DFT results

crystal, space group, method, 5p orbital population per Sn atom (occupied states), occupied Sn 5p band centre relative to the VBM [eV], 2p orbital population per O atom (occupied states), occupied O 2p band centre relative to the VBM [eV], 2p orbital population per N atom (occupied states), occupied N 2p band centre relative to the VBM [eV]
GaSnON, Pca21, r2SCAN+rVV10, 1.3, -2.97, 5.0, -4.12, 4.3, -3.62